DFT results

We ran r2SCAN+rVV10 on rhombohedral CaHfBr6 (space group #148) and found that its magnetization M is 0.00 μB/atom.

We ran DFT-r2SCAN on tetragonal aluminum orthovanadate (space group #82) and found that its calculated E_g^dir is 3.95 eV.

When monoclinic TbScTa2O8 (space group #3) is calculated with DFT-r2SCAN, the maximum electromechanical coupling coefficient k_t² is 6.6 %, the highest longitudinal piezoelectric stress constant is 1.61 C/m2, the largest thin-film transverse piezoelectric coefficient e31,f is 4.12 C/m2, the hydrostatic piezoelectric charge coefficient is 4.3 pC/N, the minimum principal converse piezoelectric coefficient d with the field along the polar axis is -7.5 pC/N and the maximum thickness-shear electromechanical coupling coefficient k² is 49.6 %.

When CoScO3 (space group R3c) is calculated with DFT-r2SCAN, the ε_s is 15.4.

We ran DFT-r2SCAN on monoclinic LaBi2Te2I5 (space group #6) and found that its volumetric mass density is 5.60 g/cc, its signed distance to the hull of all other phases (positive above) is 21 meV atom⁻¹ and its E_coh is 2.87 eV/atom.

When beta-cristobalite SiO2 (space group I-42d) is calculated with DFT-r2SCAN, the ε_elec from r2SCAN is 2.13. Measurements on SiO2 (amorphous) find an electronic permittivity of 2.25.

We ran DFT-r2SCAN on antiperovskite Y3InC and found that its plasmonic FOM (−Re ε/Im ε) at 633 nm is 0.00, its reflectance at 633 nm is 45 %, its visible light transmittance of a film 10 nm thick is 28 %, its reflectance difference between polarizations at 633 nm is 0 points, its ⟨ε_2^inter⟩ (λ = 800–2500 nm) is 16.2 and its average 700–1350 nm optical absorption per particle volume for a small spherical nanoparticle in water is 4.4 μm² per μm³.

When BiIn3O6 (space group R3) is calculated with DFT-r2SCAN, the hole effective mass in the heaviest direction is 2.96 mₑ, the separation ΔE between the top valence band and the next lower band at the hole band edge is 1.44 eV, the minimum interband spacing to the next-higher band over near-edge electron states is 1.88 eV and the closest approach in energy of the top valence band to the next lower band around the VBM is 1.18 eV.

We ran r2SCAN+rVV10 on triclinic Hg3Ga2Te5Br2 (space group #1) and found that its formation energy from the elements is -0.38 eV/atom.

When monoclinic YTh2TaO8 (space group #13) is calculated with DFT-HSE06, the formation energy from the elements is -3.66 eV/atom.

We ran DFT-r2SCAN on orthorhombic Tl2Ni3S4 (space group #69) and found that its volumetric mass density is 6.33 g/cc, its signed distance to the hull of all other phases (positive above) is -15 meV atom⁻¹ and its E_coh is 3.81 eV/atom.

When hexagonal RhIrB2 (space group #187) is calculated with DFT-r2SCAN, the formation energy from the elements is -0.34 eV/atom.

When Cu2Th5P2O8 (space group I4/mmm) is calculated with DFT-r2SCAN, the mean atomic volume is 15.2 Å^3/atom.

When Rb2P2S6 (space group Immm) is calculated with DFT-HSE06, the calculated E_g^dir is 2.94 eV, the volumetric mass density is 2.36 g/cc and the signed distance to the hull of all other phases (positive above) is -65 meV atom⁻¹.

We ran r2SCAN+rVV10 on orthorhombic NaAuTe2 (space group #63) and found that its formation energy from the elements is -0.39 eV/atom.

When YRuAsO (space group P4/nmm) is calculated with DFT-PBEsol, the formation energy from the elements is -1.91 eV/atom.